An In atom (neighbours O at 2.11, 2.14, 2.14, 2.20 and 2.22 Å; nearest metal Zn at 2.99 Å; 5.42 Å from the defect) at an O vacancy (charge +1; the missing O was bonded to 1 In, 1 Ga and 2 Zn; nearest metals Zn at 1.9 Å, Ga at 2.0 Å, In at 2.5 Å, Zn at 2.9 Å and Ga at 3.7 Å) in a-InGaZnO4 obtained at a quenching rate of 3 K ps⁻¹ was studied in LAK on r²SCAN geometries (remark: not checked against measurements; a learned potential made the glass; the isotropic part lacks core polarization; this form is never the stable one in HSE06), where its ¹¹⁵In isotropic hyperfine coupling constant equals 82.0 MHz, its ¹¹⁵In HFCC (smallest-magnitude principal component) equals 80.0 MHz, its ¹¹⁵In hyperfine interaction along the principal axis of second-strongest coupling equals 80.0 MHz and its principal value of A(¹¹⁵In) with the largest magnitude equals 86.0 MHz.
Within RPBE//rev-vdW-DF2, the reaction Ta((CH3)3CN)* → Ta(CH3C(CH2)(CH3)N)* + H* on N-terminated ε-TaN(10-11) is found to have a barrier height from the adsorbed reactant to the transition state of 0.49 eV.
the gas-phase silylation MoHCp(CO)3 + SiH4 → Mo(SiH3)Cp(CO)3 + H2 was studied in transition-state theory with Eckart tunneling on PW6B95-D3(BJ)//ωB97X-D3(BJ) (remark: not checked against measurements; part of the path wasn't followed, so the barrier may be higher), where its log₁₀ of the rate coefficient in cm³ molecule⁻¹ s⁻¹ at 100 °C in the high-pressure limit equals -38.7, its log₁₀ of the rate coefficient in cm³ molecule⁻¹ s⁻¹ at 200 °C in the high-pressure limit equals -33.2, its log₁₀ of the rate coefficient in cm³ molecule⁻¹ s⁻¹ at 300 °C in the high-pressure limit equals -29.6 and its log₁₀ of the rate coefficient in cm³ molecule⁻¹ s⁻¹ at 400 °C in the high-pressure limit equals -27.0.
Within r²SCAN+rVV10//rev-vdW-DF2, CH3C(CH2)NC(CH2)N on Ni/Si-terminated NiSi(111) (remark: the same calculation in rev-vdW-DF2 missed its lab check) is found to have a reaction energy to form it from the gases CH4, NH3 and H2 of 4.61 eV.